First-principles data

MoSi2 (P6_222, No. 180), (0001) surface
functional: r²SCAN
surface energy γ: 2.21 J m-2

S10As8O12 (Cm, No. 8), (100) surface
functional: r2SCAN+rVV10
surface energy γ: 0.14 J m-2